DFT results

When the band of the rock of SiH3 bonded to Si (2 modes per cell) at the reacting site after the step Si2H6(g) → Si2H5* + H* (at two bonded surface atoms (bare Ge and bare Ge)) on Ge(110) with adsorbed H covering the rest of the surface (lateral cell size 1.4 nm²) is calculated with PBEsol (remark: not checked against measurements; the product may have lower forms), the absolute IR intensity A per cell (E-field perpendicular to the surface) is 7.8 km/mol.